Simulation summary

With PBEsol+D3(BJ), we obtain for a Hg_Ga center in indium gallium aluminum oxide In2GaAlO6 (R3, No. 146) (substitution level 1/4) (remark: doubtful: it includes the strain energy of another functional's geometry) an energy of substitution of 6.0 eV.